Computed values

When CsCl-type YPd is calculated with WC (remark: doubtful: it includes the strain energy of another functional's geometry), the formation energy is -0.9 eV per atom. Experiment gives YPd (phase not stated) a formation enthalpy of -190 kJ/mol (298 K, high temperature calorimetry).